Computed values

## orthorhombic IrCo5 (Cmmm)
DFT-PBEsol results
volume: 11 Å³/atom

## CoRuSi4 (P4/mmm)
DFT-PBEsol results
lattice constant a: 3.729 Å
lattice constant c: 5.849 Å
density: 5.559 g/cm³
mean distance to the nearest neighbour: 2.316 Å

## Si3Sn (P-4m2)
MACE-MPA-0 (machine-learned potential) results
volume: 24 Å³/atom

## AuNi3Sn4 (Pmma)
DFT-PBEsol results
density of states within about 0.4 eV of the Fermi level: 0.479 states/eV per atom

## tetragonal NaScHf2O6 (I-42m)
MACE-MPA-0+D3(BJ) (machine-learned potential) results
volume: 12 Å³/atom

## orthorhombic MnGeO4 (Cmmm)
SevenNet-l3i5 (machine-learned potential) results
remark: not the ground state
volume: 10 Å³/atom

## ScIn2GaO6 (R3), -3% biaxial strain in the (10-10) plane
DFT-PBEsol results
mean in-plane stress, positive in tension: -8.011 GPa

## tetragonal Zn5S4Se (I-4m2)
HSEsol results
calculated smallest direct gap: 2.936 eV

## monoclinic SnGeO4 (P2/c), -1.2% equibiaxial strain in (100)
DFT-PBEsol results
lowest optical phonon at the zone centre (negative if imaginary): 149.7 cm⁻¹
mean electronic relative permittivity: 4.682
long-wavelength refractive index (mean over directions): 2.164

## orthorhombic V4CN3 (Cmmm), using the Nb4CN3 cell parameters
DFT-PBEsol results
density of states within about 0.2 eV of the Fermi level: 0.938 states/eV per atom

## tetragonal Pb2CuMgO4 (P4/mmm)
MACE-MPA-0 (machine-learned potential) results
remark: without LO-TO splitting
highest zone-center phonon frequency: 758 cm-1

## rhombohedral PtB2CrO6 (R-3)
PBE+U results
formation energy: -2.1 eV/atom